Computed values

Heusler TiCu2Al | DFT-PBEsol | near-Fermi-level density of states (DOS, window half-width ≈ 0.4 eV) 0.446 states/eV per atom
NbMoPt4 (Pmmm) | DFT (r2SCAN) | unit-cell edge length a 2.783 angstrom | b 3.968 angstrom | lattice parameter c 8.414 angstrom | ρ 17.32 g/cc | average nearest-neighbor distance ⟨d_NN⟩ 2.760 angstrom | separation of the closest pair of atoms 2.715 angstrom
SrRh2Zn2 (I4/mmm), neutral Zn_Rh defect (6-fold site), 30-atom cell, from the pure elements | SOGGA11 (remark: doubtful: it includes the strain energy of another functional's geometry) | E_f 0.0 eV
rutile GeO2 (P42/mnm), Rh_Ge defect, 1 in 8 | hybrid DFT (HSE06) | calculated energy gap between occupied and unoccupied states 1.630 eV | net μ_spin per cell 1 μ_B